(01-12)-oriented InF3 surface, reaction In(dmae)* + 2 F* → In vacancy + InF2(dmae)(g) (dmae = 2-dimethylaminoethoxide) at a top In atom (originally bonded to 6 F), 1.17 nm² supercell by RPBE//r2SCAN+rVV10 (remark: not checked against measurements) → desorption energy of the etch product 2.66 eV
beta-Si3N4 [P63/m], Pd-for-Si substitution (Pd_Si), charge -3, spin 1/2, about C1 symmetry, nucleus: Si with 4 N at 1.65 to 1.77 Å, 3.22 Å from the atom with the most spin by PBEsol on HSE06 geometries (remark: the isotropic part lacks core polarization) → isotropic ²⁹Si hyperfine coupling a 5.76 MHz, axial ²⁹Si hyperfine coupling b (A∥ = a + 2b) -1.33 MHz
adsorbate-free cubic-phase TaN(100) with structural distortion, I atom (bonded to Hf, and to Ta of the surface; one of 4 alike) of intact adsorbed HfI4, surface coverage 0.65 nm⁻² by PBEsol ΔSCF on r2SCAN+rVV10 geometries (remark: not checked against measurements; the thin slab distorts; the surface is metastable, as it has a lower form; the slab is probably too thin, so it may be 0.4 eV off) → core-level I 3d5/2 binding-energy shift (relative to I bonded to Hf in gaseous HfI4, after adding the adsorbate-free surface's work function) -2.43 eV
amorphous-phase In2O3, In atom (neighbours O at 2.11, 2.14, 2.14, 2.19 and 2.35 Å; nearest metal In at 3.09 Å; 2.5 Å from the defect) at an O vacancy holding one H (charge 0; as H on metal; the missing O was bonded to 4 In; nearest metals In at 2.4 Å, In at 2.5 Å, In at 2.5 Å, In at 2.5 Å and In at 2.6 Å) by LAK on r2SCAN geometries (remark: a learned potential made the glass; it may ionize in a larger cell; this form is never the stable one in HSE06) → net s spin on the atom (in its PAW sphere) 0.016 electrons, net p spin on the atom (in its PAW sphere) 0.021 electrons, net d spin on the atom (in its PAW sphere) 0.010 electrons
α-Al2O3 [R-3c], F-Mg pair (F_O–Mg_Al), charge +1, spin 1/2, about C1 symmetry, nucleus: Al with 6 O at 1.82 to 2.08 Å, 2.08 Å from the atom with the most spin by r2SCAN on HSE06 geometries (remark: HSE06, which gave the structure, may spread the hole too far; the isotropic part lacks core polarization) → isotropic ²⁷Al hyperfine coupling a -8.42 MHz, axial ²⁷Al hyperfine coupling b (A∥ = a + 2b) 0.59 MHz
reaction Al(N(CH3)2)2(Cp)* → Al(N(CH3)2)2* + (Cp)* on Al/Cu-terminated η2-CuAl(001) (axes b < c < a) by harmonic transition-state theory on rev-vdW-DF2 (remark: this method missed its lab check on barriers; an adsorbate's ring lies on the surface, and has nearly left its metal; the barrier may be too low, as DFT didn't follow the whole path) → log10 of the forward rate constant in s⁻¹ (200 °C) 5.8, log10 of the forward rate constant in s⁻¹ (300 °C) 7.3, log10 of the forward rate constant in s⁻¹ (400 °C) 8.4
monoclinic HfO2 [P21/c], Ag-for-Hf substitution (Ag_Hf), charge -2, spin 1/2, about C1 symmetry, nucleus: O with 3 Hf at 2.13 to 2.19 Å and 1 Ag at 2.23 Å, 2.23 Å from the atom with the most spin by DFT-HSE06 → principal ¹⁷O hyperfine value (smallest in size) -29.4 MHz, principal ¹⁷O hyperfine value (middle in size) -29.5 MHz, principal ¹⁷O hyperfine value (largest in size) -87.2 MHz, core-polarization part of the isotropic ¹⁷O hyperfine coupling 15.8 MHz
H-terminated Si(110) (apart from the reaction site), band of the Si-H stretch of SiH3 bonded to Si (one mode per cell) at the reacting site after the step Si2H6(g) → SiH3* + SiH3* (at two bonded surface atoms (bare Si and bare Ge)), 1.3 nm² surface cell by DFT-PBEsol (remark: the product may have lower forms) → mean length of the stretching bonds 1.496 Å